Computed values

compound; symmetry; case; theory; electron effective mass [m_e]
Cs2RbTl3I6; C2/m; -; HSE06 hybrid DFT; 0.44
Al4GaPAs4; R3m; +3.38% shear strain between [1-100] and [11-20]; r2SCAN meta-GGA; 0.35